Calculated properties

Within LDA, tetragonal Al2CuV [P4/mmm] is found to have a density of states within about 0.2 eV of the Fermi energy of 0.403 states/eV per atom and an average vF of 3.800 10⁵ m/s.
Within r²SCAN, Pt5Pd [Cmmm] (+4.5% shear strain between [001] and [100]) (remark: without LO-TO splitting) is found to have a highest phonon wavenumber at q = 0 (without LO–TO splitting) of 207 cm⁻¹.
Within GGA-PBEsol, rhombohedral TlBa2NaI6 [R3] (remark: without LO-TO splitting) is found to have a highest phonon wavenumber at q = 0 (without LO–TO splitting) of 122 cm⁻¹.
Within GGA-PBEsol, BeCdSSe [Pmm2] is found to have a static εr of 9.8.
Within r²SCAN, monoclinic RuW7 [C2/m] is found to have an electron-phonon resistivity at 300 K of 25.7 micro-ohm cm.
rhombohedral SnBaSc2O6 [R3] was studied in GGA-PBEsol, where its bulk modulus B equals 141 GPa.
trigonal Ta3Cu2 [P-3m1] was studied in GGA-PBEsol, where its lowest zone-centre optic mode frequency (negative when imaginary) equals 67.00 cm⁻¹.
tetragonal Zr2SiGeO8 [I-4m2] was studied in r2SCAN+D3(BJ)-ATM, where its calculated bandgap equals 5.24 eV.
InAsO3 [R3m] was studied in GGA-PBEsol, where its atomic volume equals 15.6 A^3/atom.
orthorhombic Sn2Pb2Se2STe [Pmmm] was studied in HSE, where its atomic volume equals 28.9 A^3/atom.
Within r²SCAN, Ti3NbGa2N2 [P3m1] (remark: without LO-TO splitting) is found to have a highest phonon wavenumber at q = 0 (without LO–TO splitting) of 591 cm⁻¹.
Within r²SCAN, monoclinic NbTa3AsP3 [Cm] is found to have a mass per unit volume of 10.30 g/cm^3, a mean nearest-neighbour distance of 2.539 Å, a lattice parameter a of 11.97 Å, a unit-cell edge length b of 3.347 Å, a unit-cell parameter c of 6.736 Å and a β angle of the conventional unit cell of 106.4 deg.
Within r²SCAN, tetragonal Ni2RhZr3 [P4/mmm] is found to have a mass per unit volume of 8.151 g/cm^3, a mean nearest-neighbour distance of 2.765 Å, a lattice parameter a of 3.225 Å, a unit-cell parameter c of 9.674 Å and an avg. 1NN shell distance (Zr site) of 2.941 Å.
hexagonal Al3MnTiHf2 [P6mm] (+2% strain along the [11-20] axis, no transverse cell relaxation) was studied in r2SCAN+rVV10 (remark: doubtful), where its net magnetic moment μ equals 0.31 μB/atom.
tetragonal GaInAg2Te4 [I-42m] was studied in r²SCAN, where its lowest zone-centre optic mode frequency (negative when imaginary) equals 31.81 cm⁻¹, its mean κ_lat (T = 300 K) equals 1.978 W m⁻¹ K⁻¹, its phonon thermal conductivity κph in the plane normal to c at 300 K equals 2.136 W m⁻¹ K⁻¹, its lattice thermal conductivity in the c direction at 300 K equals 1.662 W m⁻¹ K⁻¹ and its average lattice thermal conductivity of the isotopically pure crystal at 300 K equals 1.990 W m⁻¹ K⁻¹.
cubic FeCo2Si [Fm-3m] (-1.2% [001] uniaxial strain) was studied in HSE, where its lowest zone-centre optic mode frequency (negative when imaginary) equals 255.1 cm⁻¹.
monoclinic PbBaSr2S4 [P2/m] was studied in r²SCAN, where its ⟨d⟩ from the Ba site to its 6 NNs equals 3.126 Å.
ilmenite nickel titanium trioxide (-1.5% strain along the [0001] axis, no transverse cell relaxation) was studied in SevenNet-l3i5 (machine-learned potential) (remark: not the ground state), where its elastic strain energy equals 1.691 meV atom⁻¹ and its applied uniaxial stress (σ > 0 for tension) equals -3.494 GPa.
Within SOGGA, orthorhombic NbSi [Cmcm] is found to have an atomic volume of 15.0 A^3/atom.
hexagonal TbCsS2 [P6_3/mmc] was studied in LDA, where its net magnetic moment μ equals 1.53 μB/atom.
cubic ZnCu2Zr [Fm-3m] was studied in GGA-PBEsol (remark: without LO-TO splitting), where its highest phonon wavenumber at q = 0 (without LO–TO splitting) equals 224 cm⁻¹.
rhombohedral Ga3In2PAs4 [R3m] was studied in HSE, where its atomic volume equals 24.6 A^3/atom.
Zr4CuGa [I422] was studied in r²SCAN, where its atomic volume equals 19.6 A^3/atom.
monoclinic ZnPSeS2 [C2/m] was studied in optB88-vdW, where its atomic volume equals 21.5 A^3/atom.